At the BLYP level, the BC8 germanium (110) surface (9.8 Å slab, dangling bonds saturated with H) shows a DOS near EF (about ±0.2 eV) of 0.019 states/eV per atom. At the LDA level, a 2D sheet of gallium monosulfide in R3m (1-layer-thick film) shows a VBM depth below vacuum of 6.47 eV. In the lab, GaS (P63/mmc) shows an ionisation energy of 6.5 eV. At the PBEsol level, the (110) surface of chalcopyrite CuInSe2 in I-42d (8.2 Å film) shows a calculated band gap Eg of 0.66 eV. As measured, bulk CuInSe2 (chalcopyrite, I-42d) has a band gap of 1.05 eV. According to PBEsol, neutral V_{Ge} (site 3 of 5) in Ge₅Sn in P3m1 (24 atoms per supercell) has a DOS near EF (about ±0.4 eV) of 0.249 states/eV per atom. According to rev-vdW-DF2, a sheet of 3R-MoSe2 in R3m (1 layer) has a conduction band minimum below the vacuum level of 3.87 eV. At the LDA level, strontium hafnium bismuth antimonide (SrHfBiSb₅) in P4/mmm shows a formation energy from the elements of -0.25 eV/atom. At the PBEsol level, intermetallic RuPdZnPb in P4mm shows a Debye temperature from elastic constants of 246.3 K. According to r²SCAN, In substituting for Sn in Ba2SnO4 in Pbam (1 in 4) (remark: doubtful: the moment doesn't fit the electron count, so bands are partly filled on this k-mesh) has a total spin magnetic moment of the cell of 0.777 μ_B and a largest single-site spin moment (m_max) of 0.126 μ_B. At the LDA level, a 2D sheet of CdI2-type platinum(IV) selenide (1-layer-thick film) shows a calculated lowest direct bandgap of 1.489 eV. At the PBEsol level, neutral Nᵢ in hexagonal niobium diboride (24 atoms per supercell) shows a max. displacement of host atoms of 0.305 Å. According to WC, the (100) surface of BaSrSi4 in I-4m2 (6.7 Å film) (remark: doubtful: it includes the strain energy of another functional's geometry) has an E_surf of 0.94 J/m². According to vdW-DF2, ordered Bi₂Se₀.₅S₀.₅ in P3̄m1 has a DOS near EF (about ±0.4 eV) of 0.434 states/eV per atom. According to LDA, a 2D sheet of ZrNbS₂Te₂ in P2/m (2-layer-thick film) has a work function φ of 5.08 eV. According to PBE, a 2D sheet of Bi₂Sb₄Se₃Te₆ has a conduction band minimum below the vacuum level of 4.46 eV. According to LDA, In_{Ge} in a sheet of germanium(IV) selenide (1 of 12 replaced) has a work function φ of 5.79 eV. At the PBEsol level, the (10-10) surface of L11 NiCu in R-3m (3.6 Å film) shows a work function φ of 4.94 eV. At the PBEsol level, ordered GaP₀.₈As₀.₂ in Cm shows a unit-cell parameter a of 6.705 Å, a lattice parameter b of 3.886 Å, a c-axis lattice parameter of 15.96 Å, a ρ of 4.415 g/cm^3, a ⟨dNN⟩ of 2.360 Å and a mean P–neighbor distance (4 nearest neighbors) of 2.364 Å. At the PBEsol level, Ge substituting for P (next to 4 In) in In4AlP5 in I-4 (1 in 15) shows a unit-cell parameter a of 9.199 Å, a c-axis lattice parameter of 5.781 Å, a doped-site bond distance d_avg, averaged over the 4 nearest neighbours of 2.576 Å and a per-atom volume change ΔV/V0 of 0.822 %. According to HSE06@PBE, ordered Hf₀.₅Zr₀.₅S₂ in C2/m has a calculated lowest direct bandgap of 1.679 eV. According to PET-OMat-S (machine-learned potential), the intermetallic CuSn₄ (110) surface in Ccce (slab thickness = 8.5 Å) has an E_surf of 0.41 J/m². At the r²SCAN level, NiPdGeSi in P2₁ shows an atomic volume of 14.2 Å3/atom. According to PBE, the digold trioxide (010) surface in Fdd2 (slab thickness = 9.7 Å) has a conduction band minimum below the vacuum level of 6.34 eV. At the LDA level, intermetallic Fe₂PdCo₃Ni₃ in P31m shows a DOS near EF (about ±0.4 eV) of 1.216 states/eV per atom, a spin polarisation of the electronic states near the Fermi level of -53.65 % and a largest single-site spin moment (m_max) of 2.500 μ_B. At the r²SCAN level, Zr substituting for Ta in YTaC2 in R-3m (1 in 7) shows a DOS near EF (about ±0.4 eV) of 0.187 states/eV per atom. At the PBE level, a (110) film of NiPt (about 8 Å thick ({100} on the underlying cubic axes)) shows a unit-cell parameter a of 3.624 Å, a lattice parameter b of 3.845 Å, a ⟨dNN⟩ of 2.593 Å and a thickness between the outermost atoms of 5.699 Å. According to r²SCAN, neutral V_{W} in WNbSe₂Te₂ in P6̄m2 (24 atoms per supercell) has a DOS near EF (about ±0.4 eV) of 0.597 states/eV per atom. According to PBEsol, a (0001) film of RhPd2 (about 14 Å thick ({111} on the underlying cubic axes), with Cu for the outermost Pd) (remark: doubtful: the smearing may have much effect on the result) has a net magnetization of 0.00 μB per atom. At the optB88-vdW level, tungsten molybdenum rhenium sulfide (WMoReS₆) in Cm (remark: doubtful: it includes the strain energy of another functional's geometry) shows a formation energy from the elements of -0.85 eV/atom. According to rev-vdW-DF2, a 2D sheet of tungsten rhenium sulfide (WReS₄) in C2/m (2-layer-thick film) has a work function φ of 4.53 eV. According to PET-OMAD-S (machine-learned potential), Sn_{In} (next to 1 S and 3 Te) in In₂Te₂S in Cm (1 of 12 replaced) has a substitution energy E_sub of 0.73 eV. According to r²SCAN, Cd2SeTe in P4/nmm has a calculated band gap Eg of 0.00 eV. According to PBE, a 2D sheet of SnTiTeSSe₂ has an enthalpy of mixing from the two-dimensional end members TiSnS₂Se₂ and TiSnTe₂Se₂ of the same structure type of 2.692 meV atom⁻¹.